Computed values

Q: What does DFT-PBEsol give for the (110) facet of ZrRuSb [#216] (6.6 Å thick)?
A: The density of states within about 0.2 eV of the Fermi energy is 1.210 states/eV per atom.

Q: What does vdW-DF-C09 give for the Ba_La defect (site 2 of 2) in La3Y12Sc [#123] (1 of 6 replaced) (remark: doubtful: it includes the strain energy of another functional's geometry)?
A: The ΔE_sub is 0.61 eV.